{"compound": "GeTi3O8", "space_group": "C2/m", "method": "DFT (PBEsol)", "conduction-band effective mass [m_0]": 0.77}